Simulation summary

We ran r2SCAN+U+rVV10 on Cs3MnBr5 (I4/mcm) and found that its field gradient Vzz (Mn) is -0.68 ×10²¹ V/m², its field gradient's asymmetry (Mn) is 0.00, its quadrupole coupling size (Mn) is 5.41 MHz and its highest NQR line (Mn) is 1.62 MHz.
We ran r2SCAN+rVV10 on RbTl2CdBr5 (I4/mcm) and found that its field gradient Vzz (Rb) is -0.019 ×10²¹ V/m², its field gradient's asymmetry (Rb) is 0.00, its quadrupole coupling size (Rb) is 0.062 MHz, its highest NQR line (Rb) is 0.031 MHz, its field gradient Vzz (Tl) is -9.35 ×10²¹ V/m² and its field gradient's asymmetry (Tl) is 0.38.
When MnCr2S4 (C2/m) is calculated with r2SCAN meta-GGA, the field gradient Vzz (Mn) is -2.04 ×10²¹ V/m², the field gradient's asymmetry (Mn) is 0.47, the quadrupole coupling size (Mn) is 16.3 MHz, the highest NQR line (Mn) is 4.69 MHz, the field gradient Vzz (Cr) is -0.77 ×10²¹ V/m² and the field gradient's asymmetry (Cr) is 0.17.
When Mg6Sb2PN (Fm-3m) is calculated with r2SCAN meta-GGA, the field gradient Vzz (N) is 0.00 ×10²¹ V/m².
We ran r2SCAN+rVV10 on C8H21O4PS (P-1) and found that its field gradient Vzz (P) is 0.28 ×10²¹ V/m², its field gradient's asymmetry (P) is 0.77, its field gradient Vzz (S) is 5.99 ×10²¹ V/m², its field gradient's asymmetry (S) is 0.32, its quadrupole coupling size (S) is 10.1 MHz and its highest NQR line (S) is 5.12 MHz.
We ran r2SCAN+rVV10 on BaMgSnSb2 (Cmc21) and found that its field gradient Vzz (Ba) is 2.19 ×10²¹ V/m², its field gradient's asymmetry (Ba) is 0.90, its quadrupole coupling size (Ba) is 12.5 MHz, its highest NQR line (Ba) is 7.04 MHz, its field gradient Vzz (Mg) is 0.57 ×10²¹ V/m² and its field gradient's asymmetry (Mg) is 0.29.
When TlLaOSe (C2/m) is calculated with r2SCAN+rVV10, the field gradient Vzz (Tl) is -13.3 ×10²¹ V/m², the field gradient's asymmetry (Tl) is 0.62, the field gradient Vzz (La) is 6.97 ×10²¹ V/m², the field gradient's asymmetry (La) is 0.01, the quadrupole coupling size (La) is 34.7 MHz and the highest NQR line (La) is 7.44 MHz.
When Cs4RbK3Cl8 (R-3m) is calculated with r2SCAN+rVV10, the field gradient Vzz (Rb) is 2.10 ×10²¹ V/m², the field gradient's asymmetry (Rb) is 0.00, the quadrupole coupling size (Rb) is 6.76 MHz, the highest NQR line (Rb) is 3.38 MHz, the field gradient Vzz (K) is 0.63 ×10²¹ V/m² and the field gradient's asymmetry (K) is 0.38.
When C40H32N2O4 (P-1) is calculated with r2SCAN+rVV10, the field gradient Vzz (N) is -8.18 ×10²¹ V/m², the field gradient's asymmetry (N) is 0.21, the quadrupole coupling size (N) is 4.04 MHz and the highest NQR line (N) is 3.24 MHz.
We ran r2SCAN meta-GGA on LiAcPt2Sn2 (P-3m1) and found that its field gradient Vzz (Li) is 0.02 ×10²¹ V/m², its field gradient Vzz (Ac) is -13.3 ×10²¹ V/m², its field gradient's asymmetry (Ac) is 0.00, its field gradient Vzz (Sn) is 11.3 ×10²¹ V/m² and its field gradient's asymmetry (Sn) is 0.00.
We ran r2SCAN+rVV10 on Fr3InSb2 (Ibam) and found that its field gradient Vzz (In) is -0.71 ×10²¹ V/m², its field gradient's asymmetry (In) is 0.87, its quadrupole coupling size (In) is 13.3 MHz, its highest NQR line (In) is 2.08 MHz, its field gradient Vzz (Sb) is -25.4 ×10²¹ V/m² and its field gradient's asymmetry (Sb) is 0.25.
When Ti2Ta5Nb (I4/mmm) is calculated with r2SCAN meta-GGA, the field gradient Vzz (Ti) is 0.66 ×10²¹ V/m², the field gradient's asymmetry (Ti) is 0.18, the quadrupole coupling size (Ti) is 3.94 MHz, the highest NQR line (Ti) is 0.841 MHz, the field gradient Vzz (Nb) is -1.83 ×10²¹ V/m² and the field gradient's asymmetry (Nb) is 0.00.
We ran r2SCAN meta-GGA on Sc2MgRh (Immm) and found that its field gradient Vzz (Sc) is -1.92 ×10²¹ V/m², its field gradient's asymmetry (Sc) is 0.45, its quadrupole coupling size (Sc) is 10.2 MHz, its highest NQR line (Sc) is 2.14 MHz, its field gradient Vzz (Mg) is 1.14 ×10²¹ V/m² and its field gradient's asymmetry (Mg) is 0.58.
We ran r2SCAN meta-GGA on Sc2ZnGa5 (Pbam) and found that its field gradient Vzz (Sc) is -0.05 ×10²¹ V/m², its field gradient's asymmetry (Sc) is 0.50, its quadrupole coupling size (Sc) is 0.289 MHz, its highest NQR line (Sc) is 0.060 MHz, its field gradient Vzz (Zn) is 2.76 ×10²¹ V/m² and its field gradient's asymmetry (Zn) is 0.12.
When LiAc2MoO6 (P21/c) is calculated with r2SCAN+U, the field gradient Vzz (Mo) is 9.97 ×10²¹ V/m², the field gradient's asymmetry (Mo) is 0.96, the quadrupole coupling size (Mo) is 5.30 MHz and the highest NQR line (Mo) is 1.41 MHz.
We ran r2SCAN meta-GGA on Cu2SbTe (P-6m2) and found that its field gradient Vzz (Cu) is -1.05 ×10²¹ V/m², its field gradient's asymmetry (Cu) is 0.00, its quadrupole coupling size (Cu) is 5.59 MHz, its highest NQR line (Cu) is 2.80 MHz, its field gradient Vzz (Sb) is 5.92 ×10²¹ V/m² and its field gradient's asymmetry (Sb) is 0.00.
We ran r2SCAN+rVV10 on CsLiSnCl4 (P21/m) and found that its field gradient Vzz (Cs) is 0.67 ×10²¹ V/m², its field gradient's asymmetry (Cs) is 0.34, its quadrupole coupling size (Cs) is 0.056 MHz, its highest NQR line (Cs) is 0.012 MHz, its field gradient Vzz (Li) is -0.139 ×10²¹ V/m² and its field gradient's asymmetry (Li) is 0.56.
We ran r2SCAN+rVV10 on Al3AsTe3 (Cm) and found that its field gradient Vzz (As) is -1.73 ×10²¹ V/m², its field gradient's asymmetry (As) is 0.89, its quadrupole coupling size (As) is 13.0 MHz and its highest NQR line (As) is 7.33 MHz.
When HfFeAs (Pnma) is calculated with r2SCAN meta-GGA, the field gradient Vzz (As) is 5.75 ×10²¹ V/m², the field gradient's asymmetry (As) is 0.13, the quadrupole coupling size (As) is 43.2 MHz and the highest NQR line (As) is 21.7 MHz.
We ran r2SCAN meta-GGA on KSc(CO3)2 (R-3) and found that its field gradient Vzz (K) is -0.92 ×10²¹ V/m², its field gradient's asymmetry (K) is 0.00, its quadrupole coupling size (K) is 1.34 MHz, its highest NQR line (K) is 0.668 MHz, its field gradient Vzz (Sc) is 0.85 ×10²¹ V/m² and its field gradient's asymmetry (Sc) is 0.00.
When Ti5C3As2 (R-3m) is calculated with r2SCAN meta-GGA, the field gradient Vzz (As) is -12.2 ×10²¹ V/m², the field gradient's asymmetry (As) is 0.00, the quadrupole coupling size (As) is 91.9 MHz and the highest NQR line (As) is 46.0 MHz.
When AgMgPO4 (I-4) is calculated with r2SCAN meta-GGA, the field gradient Vzz (P) is -0.22 ×10²¹ V/m², the field gradient's asymmetry (P) is 0.00, the field gradient Vzz (O) is 8.29 ×10²¹ V/m², the field gradient's asymmetry (O) is 0.43, the quadrupole coupling size (O) is 5.13 MHz and the highest NQR line (O) is 1.49 MHz.
We ran r2SCAN meta-GGA on CeNF (P4/nmm) and found that its field gradient Vzz (F) is 0.77 ×10²¹ V/m² and its field gradient's asymmetry (F) is 0.00.
When PdCu2Al4 (I4/mmm) is calculated with r2SCAN meta-GGA, the field gradient Vzz (Pd) is -4.39 ×10²¹ V/m², the field gradient's asymmetry (Pd) is 0.00, the quadrupole coupling size (Pd) is 70.1 MHz, the highest NQR line (Pd) is 21.0 MHz, the field gradient Vzz (Cu) is -2.31 ×10²¹ V/m² and the field gradient's asymmetry (Cu) is 0.13.
We ran r2SCAN meta-GGA on Sr13Mg2 (P-1) and found that its field gradient Vzz (Mg) is 0.42 ×10²¹ V/m², its field gradient's asymmetry (Mg) is 0.18, its quadrupole coupling size (Mg) is 2.01 MHz and its highest NQR line (Mg) is 0.598 MHz.
When BaNiTiS3 (Cmcm) is calculated with r2SCAN meta-GGA, the field gradient Vzz (Ba) is 8.85 ×10²¹ V/m², the field gradient's asymmetry (Ba) is 0.72, the quadrupole coupling size (Ba) is 50.5 MHz, the highest NQR line (Ba) is 27.4 MHz, the field gradient Vzz (Ni) is -0.30 ×10²¹ V/m² and the field gradient's asymmetry (Ni) is 0.58.
When AlRhO3 (P63/mmc) is calculated with r2SCAN meta-GGA, the field gradient Vzz (Al) is -0.177 ×10²¹ V/m², the field gradient's asymmetry (Al) is 0.00, the quadrupole coupling size (Al) is 0.626 MHz, the highest NQR line (Al) is 0.188 MHz, the field gradient Vzz (Rh) is -1.34 ×10²¹ V/m² and the field gradient's asymmetry (Rh) is 0.00.
We ran r2SCAN+U on Bi3MnO7 (Pm) and found that its field gradient Vzz (Mn) is -3.11 ×10²¹ V/m², its field gradient's asymmetry (Mn) is 0.39, its quadrupole coupling size (Mn) is 24.8 MHz and its highest NQR line (Mn) is 7.23 MHz.
When CaYAgSe3 (C2/m) is calculated with r2SCAN meta-GGA, the field gradient Vzz (Ag) is -5.02 ×10²¹ V/m², the field gradient's asymmetry (Ag) is 0.33, the field gradient Vzz (Ca) is 0.99 ×10²¹ V/m², the field gradient's asymmetry (Ca) is 0.94, the quadrupole coupling size (Ca) is 0.977 MHz and the highest NQR line (Ca) is 0.190 MHz.
We ran r2SCAN meta-GGA on K2LiRuF6 (I4/mmm) and found that its field gradient Vzz (K) is 0.42 ×10²¹ V/m², its field gradient's asymmetry (K) is 0.00, its quadrupole coupling size (K) is 0.609 MHz, its highest NQR line (K) is 0.304 MHz, its field gradient Vzz (Li) is -0.036 ×10²¹ V/m² and its field gradient's asymmetry (Li) is 0.00.
We ran r2SCAN+rVV10 on CsLiPuS3 (P21/m) and found that its field gradient Vzz (Cs) is -6.17 ×10²¹ V/m², its field gradient's asymmetry (Cs) is 0.75, its quadrupole coupling size (Cs) is 0.511 MHz, its highest NQR line (Cs) is 0.103 MHz, its field gradient Vzz (Li) is 0.048 ×10²¹ V/m² and its field gradient's asymmetry (Li) is 0.59.
When C11H9BrCl2O2 (P-1) is calculated with r2SCAN+rVV10, the field gradient Vzz (Br) is 73.0 ×10²¹ V/m², the field gradient's asymmetry (Br) is 0.02, the quadrupole coupling size (Br) is 545 MHz and the highest NQR line (Br) is 273 MHz.